WSSe [P-3m1] was studied in PBE+D3(BJ), where its unit-cell parameter a equals 3.214 angstrom, its cell length c equals 24.91 angstrom, its mass density equals 8.792 g/cm^3, its mean nearest-neighbour distance equals 2.452 angstrom and its average layer spacing d_avg equals 6.226 angstrom.
Within HSEsol, the (11-20) surface of TiSiC2 [P3m1] (8.1 Å film) is found to have a VBM depth below vacuum of 4.8 eV.
Within rev-vdW-DF2, a sheet of BrIPb [P3m1, trigonal] (2-layer) is found to have a mean nearest-neighbour distance of 3.124 angstrom, a z_max − z_min of the atomic positions of 10.30 angstrom and an average layer spacing d_avg of 6.701 angstrom.
Within DFT-PBE, substitutional mercury on the zinc site (Hg_Zn) in CdS₄Zn₃ [P-43m, cubic] (1-in-12 replacement) is found to have a unit-cell parameter a of 5.591 angstrom, an average nearest-neighbor distance at the 4-coordinate dopant site of 2.569 angstrom and a volume change per atom of 1.806 %.